MACE-MPA-0 (machine-learned potential) gives PtAg5 [P-62m] a Voigt–Reuss–Hill shear modulus of 33.63 GPa, an E_VRH of 90.90 GPa, an elastic stiffness coefficient c11 of 146.7 GPa, an elastic stiffness coefficient c12 of 84.50 GPa, an elastic stiffness coefficient c13 of 68.52 GPa and an elastic stiffness coefficient c33 of 182.5 GPa.
HSE06 hybrid DFT gives CsK2InBr4 [No. 139] (at 2 GPa) an atomic volume of 36.5 A^3/atom.
PET-OMAD-S (machine-learned potential) gives Na2LiWO3H3 [No. 146] a minimum optical phonon frequency ω_min at the Γ point (imaginary modes negative) of 121.2 cm^-1.
DD-r2SCANH predicts that Sc3Ga2N5 [I-4m2] (-3.6% biaxial strain in the (001) plane) has a calculated direct gap Eg,dir of 3.122 eV.
r2SCAN+rVV10 gives In2P2SnO8 [No. 147] a calculated band-gap energy of 3.08 eV.
r2SCAN meta-GGA gives rhombohedral Lu6MoO12 (-2% uniaxial strain along [0001]) an atomic volume of 12.7 A^3/atom.
GGA-PBEsol gives CsCdCO3H [No. 187] an atomic volume of 15.6 A^3/atom.
HSE06 hybrid DFT gives LuBiH2O2S2 [No. 6] (on the lattice of YLuH2O2S2) a calculated band-gap energy of 2.66 eV.
MGGAC predicts that Nb2S5 [Pnma] has a me* of 0.92 m₀.
MACE-MPA-0 (machine-learned potential) predicts that Ru2Co2Ni5 [No. 12] has a minimum optical phonon frequency ω_min at the Γ point (imaginary modes negative) of 141.0 cm^-1.
HSE06 hybrid DFT gives BaV3O8 [C2/m] (+2% biaxial strain in the (001) plane) a largest atomic spin magnetic moment of 0.939 Bohr magnetons.
r2SCAN meta-GGA gives TaNbInC [P-3m1] an atomic volume of 15.7 A^3/atom.
DFT-LDA predicts that Ni2GeSi [No. 129] (remark: doubtful) has a D(E) averaged from about 0.2 eV below to about 0.2 eV above EF of 0.301 states/eV per atom.
GGA-PBEsol gives YCo2Zn [Pmma] an E_form of -0.24 eV atom⁻¹.
GGA-PBEsol predicts that MgCo2Ge [No. 123] has an atomic volume of 12.0 A^3/atom.
HSE06 hybrid DFT predicts that Mg2TiO4 [Imma] (-0.8% biaxial strain in the (010) plane) has an atomic volume of 10.5 A^3/atom.